According to B3LYP-D4/C-PCM, Ge-Sn bond breaking by HF2⁻(aq) in GeSn modeled as a GeH2(OH)-SnH3 cluster (with 3 extra water molecules treated explicitly, 1 mol L⁻¹ etchant, direct pathway involving no adduct) (remark: this method missed its lab check) has a Gibbs free energy at 25 °C of the upper point relative to the lower point (points taken from the ωB97M-V barrier) of 117.8 kJ/mol.

At the r2SCAN ΔSCF level, an O atom (bonded to 3 Hf at 2.03 to 2.23 Å; 2.6 Å from the defect's centre; 4.5 Å into the amorphous HfO2 from the electrode's outer plane) at an O vacancy (4.2 Å into the amorphous HfO2 from the electrode's outer plane) in a stack of amorphous HfO2 sandwiched between TiN(001) electrodes with 5.2 additional O atoms/nm² (remark: atoms' shifts narrowly missed their lab check; one small model of the interface; the stack has a lower, rebuilt form; includes a wider rearrangement of the stack; atoms move off their sites; the defect has rebonded away from its first site; the shift's zero is unsure by a few tenths of an eV) shows an O 1s core-level shift relative to the mean binding energy 3 to 5.5 Å from the metal in defect-free amorphous HfO2 of 0.49 eV.

At the RPBE//rev-vdW-DF2 level, MoCl5* → MoCl4* + Cl* on Mo(110) precovered with 7.1 CH3/nm² (supercell area of 1.12 nm²) (remark: the layer rearranges into a higher form than its reference, and a lower one may exist; the reactant is unbound in this method, so this means little) shows an activation energy from the adsorbed reactant of 0.29 eV.

At the r²SCAN level, interstitial Mo in Si2ON2 [Cmc21] shows a nearest-neighbor Mo-O distance (charge state +3) of 2.11 Å, a nearest-neighbor Mo-O distance (charge state +2) of 2.19 Å, a nearest-neighbor Mo-O distance (charge state +1) of 2.31 Å, a nearest-neighbor Mo-N distance (charge state 0) of 2.23 Å, a nearest-neighbor Mo-N distance (charge state -1) of 2.22 Å and a nearest-neighbor Mo-N distance (charge state -2) of 2.20 Å.

At the r2SCAN+rVV10 level, the MoO2Cl2/InP(110) adsorption system with a bare substrate (undissociated, 0.68 molecules/nm²) shows a shortest interfacial Mo-P bond, adsorbate Mo to substrate P of 2.56 Å, a shortest interfacial O-In bond, adsorbate O to substrate In of 2.36 Å, a largest Mo-Cl bond length change upon adsorption of 0.176 Å and a largest Mo-O bond length change upon adsorption of 0.060 Å.

According to CCSD(T)//ωB97X-D3(BJ), the gas-phase dissociative electron attachment e⁻ + SnH3Me → SnH2Me⁻ + H (remark: not checked against measurements) has a thermochemical onset at 0 K of 1.50 eV.

According to rev-vdW-DF2, surface-bound RuH2(PF3)4 on aluminum-terminated RuAl(100) (remark: some starts fell apart, so it may be short-lived) has a ΔZPE of adsorption of -0.05 eV, a q_ads (Bader) of -0.33 e, an adsorbate-induced work function change, one adsorbate per 1.61 nm² of -0.01 eV and an upper end of the adsorbate's harmonic vibrational spectrum of 1905 cm⁻¹.

At the RPBE level, a single Ru adatom at a B step (with a triangular microfacet), with W in every third site of its edge, of Ru(0001) (remark: the added element's arrangement is assumed) shows a ΔE(terrace → step foot) of -0.598 eV.

At the r2SCAN-D4//ωB97X-D3(BJ) level, gaseous nOctSH (name: 1-octanethiol) (remark: not checked against measurements; the ion is at best metastable) shows an adiabatic electron affinity for forming the anion as weakly bound fragments of -0.31 eV and a vertical detachment energy of the anion (weakly bound fragments) of 2.58 eV.

At the r2SCAN+rVV10 level, a free-standing (110) film of 10 cation layers cut from rock salt (Fm-3m) MgO (2×2 cell, with 2 × (O replaced by 2 F) on each face per 50 Å² cell) (remark: not checked against measurements) shows an average bond length d_avg in cation layer 1 from the surface (mean of both sides of the slab) of 1.993 Å, an average bond length d_avg in cation layer 2 from the surface (mean of both sides of the slab) of 2.054 Å, an average bond length d_avg in cation layer 3 from the surface (mean of both sides of the slab) of 2.099 Å, an average bond length d_avg in cation layer 4 from the surface (mean of both sides of the slab) of 2.091 Å and an average bond length d_avg in cation layer 5 from the surface (mean of both sides of the slab) of 2.094 Å.

According to rev-vdW-DF2, gaseous Ru(C9H12)(acac)2 (C9H12 has SMILES C1=CC2CC=CC(C1)C2) (from the crystal with space group P-1, 2 formula units per primitive cell) has a dipole moment of 1.52 D, a mean bond length ⟨d(Ru–O)⟩ of 2.075 Å and a mean bond length ⟨d(Ru–C)⟩ of 2.194 Å.

According to r2SCAN+rVV10 with HSE06 band edges, H_i in 2H-WSe2 (remark: not checked against measurements) has a zero-phonon line energy E_ZPL for capture of a hole by the defect with charge 0 of 1.17 eV, a relaxation energy for hole capture in charge state 0 of 0.19 eV, an average phonon energy for hole capture in charge state 0 of 27 meV, a lower limit on the Huang–Rhys factor for hole capture by a center of charge 0 of 6.9, a ΔEb (classical, nonradiative hole capture, q = 0) of 1.29 eV and a spectral width of the emission at T = 300 K (h⁺ capture, initial q = 0) of 0.24 eV.

According to B2GP-PLYP-D3(BJ)//ωB97X-D3(BJ), the gas-phase dissociative ionization e⁻ + ZrCpMe2 → ZrCpMe + CH3⁺ + 2 e⁻ (remark: not checked against measurements) has a thermochemical onset at 0 K of 12.74 eV.

At the transition-state theory on rev-vdW-DF2//r2SCAN+rVV10 level, the reaction Ru(dmbd)(CO)3 → Ru(dmbd)(CO)2* + CO (Ru(dmbd)(CO)3 = tricarbonyl(2,3-dimethylbutadiene)ruthenium) at a full inhibitor layer of acetylacetone (enol) (bound by Hacac + NH2* → C5H7O2* + NH3; 3.4 per nm²) on non-crystalline Si3N4 with 4.3 surface NH2 and 4.3 surface NH per square nanometer (in-plane cell area 1.16 nm², pressure of the gas 10 Pa) (remark: not checked against measurements; a structure isn't fully relaxed; from a constrained structure, not a true saddle; its edge-sharing tetrahedra may be unusually reactive; one patch of a glass that a learned potential made; the slab has a lower form; with estimated vibrations) shows a log10 of the surface reaction rate constant relative to the adsorbed state, k in s⁻¹, T = 250 °C of -60.6.

At the LC-ωPBE-D3(BJ)/SMD//B3LYP-D4 level, the aqueous cleavage of the Si-Ge bond of SiH2(GeH3)-GeH3 (a cluster model of SiGe) by two HF (3 further explicit waters, etchant at 1 mol/L, its parts already together, direct path with no adduct) (remark: this method missed its lab check; the change with temperature is unreliable; ωB97M-V's barriers for Ge and SiGe are far above those from measured etch rates) shows a log10 k (Eyring, per bond, k in s⁻¹, 80 °C, 1 M preassociated etchant) of -6.8.

According to HSE, C1 Lu3 Sn1 [Pm-3m, no. 221] (r²SCAN geometry) has a ρ₀λ product (constant mean free path approximation) of 20.1 ×10⁻¹⁶ Ω m².